Calculated properties

compound; space group; theory; energy by which the lowest direct gap exceeds the band gap with the DD-r2SCANH functional [eV]
RbAgF₂; Cmcm, no. 63; DD-r2SCANH with spin-orbit coupling; 0.28
Pb₂Y₂O₇; Fd-3m, no. 227; DD-r2SCANH with spin-orbit coupling; 0.00
Y2NbReN6; Pc; DD-r2SCANH with spin-orbit coupling; 0.02
Cu₃ScS₃; R-3, no. 148; DD-r2SCANH with spin-orbit coupling; 0.18
YZn₃N₃; P6₃/mmc, no. 194; DD-r2SCANH with spin-orbit coupling; 0.00
Na₂Sn₃O₇; C2/m, no. 12; DD-r2SCANH with spin-orbit coupling; 0.00
Ga2Al4O9; P-3c1; DD-r2SCANH with spin-orbit coupling; 0.10
ilmenite-type calcium stannate; -; DD-r2SCANH with spin-orbit coupling; 0.27